Simulation summary

crystal & symmetry & theory & remark & result & experiment \\
\hline
orthorhombic InPO$_{4}$(010)/tetragonal Sr$_{4}$P$_{2}$O(110) interface, fit 2 & - & r2SCAN+rVV10 with HSE06 band edges & - & valence band step from Sr$_{4}$P$_{2}$O to InPO$_{4}$ -3.10 eV; conduction band step from Sr$_{4}$P$_{2}$O to InPO$_{4}$ -0.481 eV & - \\
orthorhombic ScGe$_{2}$(010) deposited on cubic SiGe(110) & - & r2SCAN+rVV10 & - & minimum interfacial distance 2.43 Å; interfacial dipole 0.179 eV & - \\
cubic LaPb$_{3}$(111) deposited on cubic Co$_{2}$MnSi(111) & - & r2SCAN+rVV10 & - & separation work 2.33 J m⁻²; minimum interfacial distance 2.56 Å; contact potential V$_{c}$ -0.254 eV & - \\
a-InYO$_{3}$ on 4H-SiC & - & r2SCAN with hybrid band edges & a learned potential made the glass & valence-edge offset (barrier for holes) 1.96 eV & - \\
WC-type MoP(10$\bar{1}$1) deposited on trigonal TiS$_{2}$(0001) & - & r2SCAN+rVV10 & this method failed a lab check: work of separation & separation work 1.43 J m⁻² & - \\
monoclinic HfO$_{2}$(11$\bar{1}$)/cubic CsPbF$_{3}$(100) interface & - & r2SCAN+rVV10 with HSE06 band edges & - & valence band step from CsPbF$_{3}$ to HfO$_{2}$ -1.46 eV; conduction band step from CsPbF$_{3}$ to HfO$_{2}$ 1.44 eV & - \\
1T-TaS$_{2}$/1L TiS$_{3}$ & - & r2SCAN+rVV10 with HSE06 band edges & this method failed a lab check: a barrier's change between two contacts, against spectra & Schottky barrier height for electrons 0.590 eV; Schottky barrier height for holes 0.526 eV & - \\
AlSb/GaSb on GaSb(110) & - & HSE06 + spin-orbit coupling & - & conduction band step from AlSb to GaSb -0.417 eV; valence band step from GaSb to AlSb -0.422 eV; calculated energy gap of AlSb 1.43 eV; calculated energy gap of GaSb 0.593 eV & the interface of GaSb with AlSb: conduction band offset 0.487 eV (AlSb's edge is the higher, 300 K), valence band offset 0.4 eV (in size, superlattice, photoemission) \\
tetragonal CuGaSe$_{2}$(110)/orthorhombic YF$_{3}$(010) interface & - & r2SCAN+rVV10 with HSE06 band edges & - & valence band step from YF$_{3}$ to CuGaSe$_{2}$ 5.68 eV; conduction band step from YF$_{3}$ to CuGaSe$_{2}$ -3.27 eV & - \\
LaYN2 & P4/mmm & DFT (r2SCAN) & - & bulk elastic modulus 145 GPa & - \\
GaAs/GaP on In0.0625Al0.9375P(001) & - & HSE06 + spin-orbit coupling & - & conduction band step from GaAs to GaP 0.00787 eV; valence band step from GaP to GaAs 0.620 eV; calculated energy gap of GaAs 1.44 eV; calculated energy gap of GaP 2.07 eV & - \\
W in contact with AlP(110) & - & r2SCAN with HSE06 band edges & this method failed a lab check: a barrier's change between two contacts on one III–V crystal; this method failed a lab check: a barrier's change between two nitrides or other such compounds on Si or Ge & Schottky barrier height for electrons 0.292 eV; Schottky barrier height for holes 1.97 eV & - \\
orthorhombic SrS$_{3}$ & Aea2 & DFT (r2SCAN) & - & net spin moment 0.00 μB/atom & - \\
P-4m2 InGaP2(112) [zincblende (110)] on Fd-3m Ge(110), fit 2 & - & r2SCAN+rVV10 with HSE06 band edges & - & valence band step from Ge to InGaP$_{2}$ -0.943 eV; conduction band step from Ge to InGaP$_{2}$ 0.166 eV & - \\
cubic BP(110) deposited on skutterudite CoSb$_{3}$(110) & - & r2SCAN+rVV10 & - & minimum interfacial distance 2.12 Å & - \\
cubic NaF(100)/cubic RbCaF$_{3}$(100) interface & - & r2SCAN+rVV10 with HSE06 band edges & - & valence band step from RbCaF$_{3}$ to NaF 0.341 eV; conduction band step from RbCaF$_{3}$ to NaF 0.460 eV & - \\